DFT results

Crystal, Symmetry, Case, Functional, Result
monoclinic Al2GaN3, "Pm, No. 6", "substitutional In on the Ga site (InGa) (site 1 of 2), sublattice concentration 1/4", PBE, a-axis length 5.498 Å; unit-cell parameter b 3.177 Å; c lattice constant 7.781 Å; mean dopant–neighbour distance over the 4 closest atoms 2.111 Å; lattice volume change on a per-atom basis 2.835 %
tetragonal SeS, "P4/mmm, No. 123", "(001) face, film 8.2 angstroms in thickness", LDA, WF 5.4 eV